{"formula": "β-trisilicon tetranitride", "case": "Si_{N}-Va_{N} complex, 3-fold Si-coordinated N site (mean distance 1.73 Å) and 3-fold Si-coordinated N site (mean distance 1.74 Å), total magnetic moment 0 μB for q = +2 and 1 μB for q = +1, metastable configuration for q = +1", "xc": "HISS", "configuration-coordinate difference ΔQ between the q = +2 and q = +1 equilibrium geometries [amu^½ Å]": 2.06, "largest single-atom relaxation between charge states +2 and +1 [Å]": 0.23}
{"formula": "elemental silicon-I", "case": "Sn_{Si}-Va_{Si} complex, spin-polarized, total moment 1 μB at charge state +1 and 2 μB at charge state 0", "xc": "hybrid DFT (HSE06)", "remark": "it has rearranged away from the named sites; the spin is unsure", "configuration-coordinate difference ΔQ between the q = +1 and q = 0 equilibrium geometries [amu^½ Å]": 0.67, "largest single-atom relaxation between charge states +1 and 0 [Å]": 0.04}
{"formula": "baddeleyite-type hafnium dioxide", "case": "Cd_{Hf}, spin-polarized, total moment 2 μB at charge state +2 and 1 μB at charge state +1", "xc": "HISS", "remark": "the same atoms are lower as another defect", "configuration-coordinate difference ΔQ between the q = +2 and q = +1 equilibrium geometries [amu^½ Å]": 3.51, "largest single-atom relaxation between charge states +2 and +1 [Å]": 0.17}
{"formula": "zinc-blende SiGe", "case": "Va_{Si}, ordered compound, not a random alloy, M_tot(q = 0) = 2 μB, M_tot(q = -1) = 3 μB, q = 0 in a local, not global, energy minimum", "xc": "HISS", "remark": "the spin is unsure", "configuration-coordinate difference ΔQ between the q = 0 and q = -1 equilibrium geometries [amu^½ Å]": 2.19, "largest single-atom relaxation between charge states 0 and -1 [Å]": 0.11}